Calculated properties

transition-state theory on PBEsol gives a single W atom adsorbed on Al(111) at a biaxial strain of −3% (remark: not checked against measurements; the adatom is metastable, as it's lower once it enters or rearranges the surface; the prefactor is assumed, and may be tenfold off) an adatom hop rate per path along the easy diffusion direction at 25 °C of 250 s⁻¹, an adatom hop rate per path along the easy diffusion direction at 100 °C of 38000 s⁻¹, an adatom hop rate per path along the easy diffusion direction at 250 °C of 1.3e+07 s⁻¹ and an adatom hop rate per path along the easy diffusion direction at 400 °C of 3.5e+08 s⁻¹.
transition-state theory on RPBE with r2SCAN+rVV10's prefactor gives an isolated Mg adatom on Ta(110) (remark: the same calculation in r2SCAN+rVV10 missed its lab check on barriers) an adatom hop rate per path along the easy diffusion direction at 25 °C of 2.9e+10 s⁻¹ and an adatom hop rate per path along the easy diffusion direction at 100 °C of 6.5e+10 s⁻¹.